First-principles data

* ZrNbRu$_{2}$ (Fm$\bar{3}$m), neutral missing Zr atom (v$_{\mathrm{Zr}}$), 32-atom supercell, referenced to the pure elements: SevenNet-l3i5 (machine-learned potential) E$_{f}$ 2.2 eV
* HfCu2Al (P63/mmc), neutral Cu interstitial, 32-atom cell, from the pure elements: r2SCAN meta-GGA E$_{f}$ 0.3 eV
* ZnO (R3m), neutral missing Zn atom (v$_{\mathrm{Zn}}$) (site 3 of 3), O-rich environment, 24 atoms per supercell: optB88-vdW (remark: doubtful: it includes the strain energy of another functional's geometry) E$_{f}$ 2.3 eV
* TaMo$_{3}$ (P4/mmm), neutral missing Mo atom (v$_{\mathrm{Mo}}$) (site 4 of 4), Ta-rich environment, 32 atoms per supercell: PET-OMat-S (machine-learned potential) E$_{f}$ 3.2 eV
* In3AlSb4 (C2), neutral Sb vacancy (next to 1 Al and 3 In), 48-atom cell, from the pure elements: GGA-PBEsol (remark: doubtful) E$_{f}$ 2.3 eV
* CaTlSbCl6 (P312), neutral Sb interstitial, 27-atom cell, from the pure elements: HSE06 hybrid DFT (remark: doubtful: it includes the strain energy of another functional's geometry) E$_{f}$ 2.2 eV
* In$_{6}$P$_{2}$AsSb$_{3}$ (Pmm2), neutral In self-interstitial (In$_{\mathrm{i}}$), 24-atom supercell, referenced to the pure elements: r2SCAN meta-GGA (remark: doubtful) E$_{f}$ 2.1 eV
* Ni$_{3}$AgCu$_{2}$Sn$_{2}$ (P$\bar{4}$m2), neutral Cu-on-Sn antisite defect (Cu$_{\mathrm{Sn}}$), 32-atom supercell, referenced to the pure elements: GGA-PBEsol E$_{f}$ 0.7 eV
* Ta$_{2}$MoN$_{3}$ (P$\bar{6}$m2), neutral missing Mo atom (v$_{\mathrm{Mo}}$), 24-atom supercell, referenced to the pure elements: HSE06 hybrid DFT (remark: doubtful: it includes the strain energy of another functional's geometry) E$_{f}$ 0.8 eV
* NbW$_{2}$Mo$_{3}$ (Cmmm), neutral W-on-Mo antisite defect (W$_{\mathrm{Mo}}$) (next to 4 Mo and 4 W), 36-atom supercell, referenced to the pure elements: r2SCAN+rVV10 E$_{f}$ -0.1 eV
* Ge10Si5C (P1), neutral Ge vacancy (site 10 of 10), 32-atom cell, from the pure elements: GGA-PBEsol (remark: doubtful: it relaxed to a cell whose proportions differ from the given one's by over 8%) E$_{f}$ 2.2 eV
* PtNi$_{3}$O$_{6}$ (R3), neutral Cu in an interstitial position (Cu$_{\mathrm{i}}$), 40-atom supercell, referenced to the pure elements: r2SCAN meta-GGA (remark: doubtful) E$_{f}$ 1.9 eV
* Sn2Si5C4Ge3 (P1), neutral Si vacancy (site 2 of 5), 28-atom cell, from the pure elements: PET-OMat-S (machine-learned potential) E$_{f}$ 0.1 eV
* SrBi$_{2}$O$_{6}$ (P6$_{3}$/mcm), neutral missing O atom (v$_{\mathrm{O}}$), 36-atom supercell, referenced to the pure elements: r2SCAN+D3(BJ)-ATM E$_{f}$ 1.8 eV
* Y4Al2O9 (P21/c), neutral Y vacancy (site 4 of 4), 60-atom cell, from the pure elements: HSE06 hybrid DFT E$_{f}$ 15.2 eV
* Mo$_{7}$Ni (Im$\bar{3}$m), neutral missing Mo atom (v$_{\mathrm{Mo}}$) (next to 8 Mo), Mo-rich environment, 32 atoms per supercell: PET-MAD-S 1.6 (machine-learned potential) E$_{f}$ 2.8 eV